DFT results

Crystal; Symmetry; Theory; States at the Fermi level [per eV per atom]
La7Pd5In6Ge3; P-6; r²SCAN; 0.55
HfV4Mn5; P4/mmm; r²SCAN; 0.64
Ta2RhSi2; C2/m; r²SCAN; 0.31
Sc3Rh4In; R-3m; r²SCAN; 0.20
ScCu2Ge2; P4/nmm; r²SCAN; 0.30
In4Ga3Sn; Pc; r²SCAN; 0.42
BaAg10Ga2; Fmmm; r²SCAN; 0.28
Ba2Bi; Pnma; r2SCAN+rVV10; 0.071